1. initially bare monoclinic ZrO2(-111), then modified (O replaced by 2 F: 6.8 per nm²), recoil ejection of ZrF from the surface, kick along the outward normal to the group ZrF as a whole with ligands that it shared with its neighbours, which has 4 Zr-O, 3 Zr-F and 1 F-Zr bonds to the surface and whose Zr lies 2.95 Å below the highest atom, 1.33 nm² cell at 0 K: r2SCAN meta-GGA average Zr-O bond length to the surface before the kick 2.13 Å, average Zr-F bond length to the surface before the kick 2.35 Å, pre-kick F-Zr surface-attachment bond length 2.22 Å, d(Zr-F) within the group, prior to the kick 2.02 Å, net charge of the group from Bader analysis before the impulse 1.99 e, pre-recoil Bader charge Q_B of the Zr that receives the kick 2.72 e